Q: What does a collision-limit estimate on r2SCAN-D4//PBE0-D3(BJ) give for the gas-phase reaction SiCl2(OiPr)2 → SiCl(OiPr)2 + Cl (remark: not checked against measurements)?
A: The log10 of an upper bound on the high-pressure rate constant in s⁻¹ (200 °C) is -34.2, the log10 of an upper bound on the high-pressure rate constant in s⁻¹ (300 °C) is -25.1 and the log10 of an upper bound on the high-pressure rate constant in s⁻¹ (400 °C) is -18.7.

Q: What does a collision-limit estimate on r2SCAN-D4//PBE0-D3(BJ) give for the gas-phase reaction SiH2(PMe3) → SiH2 + PMe3 (remark: not checked against measurements)?
A: The log10 of an upper bound on the high-pressure rate constant in s⁻¹ (200 °C) is -3.6, the log10 of an upper bound on the high-pressure rate constant in s⁻¹ (300 °C) is 0.0 and the log10 of an upper bound on the high-pressure rate constant in s⁻¹ (400 °C) is 2.5.